Crystal & System & Functional & net spin within the atom's Voronoi cell [electrons] \\
\hline
β-trisilicon tetranitride & B$_\text{Si}$–C$_\text{Si}$ pair, charge 0, spin 1/2, about C1 symmetry, nucleus: Si with 4 N at 1.72 to 1.73 Å, 1.72 Å from the atom with the most spin, the lower in isotropic coupling's size of 2 such & PBEsol on HSE06 geometries & 0.011 \\